{"compound": "a-SiO2 with 4.1 surface OH sites per nm²", "system": "band of the symmetric Si-O stretch of O bonded to two Si (mixed with the motion of the slab's own bonds; rock of CH2 bonded to C and Si; one mode per cell) at the reacting site before the step O-H* + O-Si(nPr)Cl2* → (O)2Si(nPr)Cl* + HCl (earlier: Si(nPr)Cl3 binds at O-H and loses Cl as HCl), computational cell 1.5 nm² in area", "method": "rev-vdW-DF2", "remark": "such values missed their lab check in r2SCAN+rVV10; one small patch, and a learned potential made the glass; less sure, as it couples to atoms that were held", "vibrational frequency in the harmonic approximation [cm^-1]": 701}